cubic TiAlLaSrO₆ (space group F-43m)
functional: B3LYP
calculated smallest direct gap: 4.73 eV
bandgap calculated with spin–orbit coupling (SOC): 4.72 eV
calculated density: 5.71 g/cm^3
formation energy with respect to competing phases: 57 meV/atom

monoclinic C₂OF₆ (space group C2)
functional: optB86b-vdW
heat of formation: -1.77 eV/atom

hexagonal Co₃MnSc₂ (space group P6₃/mmc)
functional: rev-vdW-DF2
remark: the magnetic order is undecided
net magnetization: 0.33 μB per atom

LuRhO3 (space group Pnma), no spin
functional: r2SCAN meta-GGA
calculated density: 9.79 g/cm^3
E_coh per atom: 6.07 eV/atom